Tl3BO3 (P-62m)
functional: rev-vdW-DF2
formation energy per atom: -1.19 eV atom⁻¹

Rb2NaMoCl6 (P-6m2)
functional: r2SCAN
mass density: 2.95 g cm⁻³
ΔE vs. competing phases: 40 meV atom⁻¹
cohesive energy per atom: 3.41 eV atom⁻¹

WCo (P4/mmm)
functional: r2SCAN
magnetic moment per atom: 0.00 μ_B/atom

K3Ag2Te2Cl (R-3m)
functional: r²SCAN+rVV10
formation energy per atom: -1.12 eV atom⁻¹